We ran r2SCAN on HSE06 geometries on Y on Al's site next to a vacancy of N in wurtzite AlN in P63mc (charge 0, spin 1/2, about Cs symmetry, nucleus: Al with 3 N at 1.87 to 1.92 Å, 2.93 Å from the atom with the most spin) (remark: the isotropic part lacks core polarization) and found that its ²⁷Al isotropic hyperfine coupling constant is 294 MHz and its b(²⁷Al) = (A$_{∥}$ − A$_{iso}$)/2 is 24.8 MHz.

When C at the Al position complexed with Si at the Al position (C$_{Al}$–Si$_{Al}$) in alpha-Al$_{2}$O$_{3}$ in R-3c, #167 (charge +1, spin 1/2, about C3 symmetry, nucleus: Al with 6 O at 1.84 to 1.97 Å, 2.84 Å from the atom with the most spin, mean of 3 alike) is calculated with r2SCAN on HSE06 geometries (remark: the isotropic part lacks core polarization), the ²⁷Al isotropic hyperfine coupling constant is 2.61 MHz and the b(²⁷Al) = (A$_{∥}$ − A$_{iso}$)/2 is 0.96 MHz.